Compound	Space group	Method	Onset of direct absorption at 1 per μm [eV]	Calculated onset above band gap [eV]	Onset of direct absorption at 10 per μm [eV]	Direct absorption at 589 nm [per μm]	Efficiency of an ideal solar cell 0.5 μm thick by direct absorption [%]
NaCa2CrCl8	P2/m	r2SCAN+U+rVV10 shifted to the HSE06 gap	3.81	0.03	4.85	0.00	0.2